Calculated properties

crystal & system & method & remark & maximum restoring force on HfCl$_{4}$ [eV/Å] & outward z-displacement of HfCl$_{4}$ at the point of maximum force [Å] & ejection angle from the surface normal as the HfCl$_{4}$ clears the surface [deg] & lateral center-of-mass kinetic energy of HfCl$_{4}$ upon detachment from the surface [eV] & internal kinetic energy E$_{kin}$,int of HfCl$_{4}$ on clearing the surface [eV] & instantaneous kinetic energy of the substrate atoms as the HfCl$_{4}$ breaks clear [eV] \\
\hline
m-HfO$_{2}$(001), bare and reconstructed, then with O replaced by 2 Cl at 5.7 per nm² & recoil ejection of HfCl4 from the surface, outward-normal kick to the whole HfCl$_{4}$ group incl. shared ligands, 2 Hf-O and 3 Cl-Hf bonds to the surface, Hf 2.26 Å below the highest atom, 1.06 nm² cell, 0 K, one trajectory, 6.713 eV recoil & r2SCAN molecular dynamics & may be off, as the trajectory didn't conserve energy well & 4.98 & 0.55 & 13 & 0.03 & 0.33 & 1.69 \\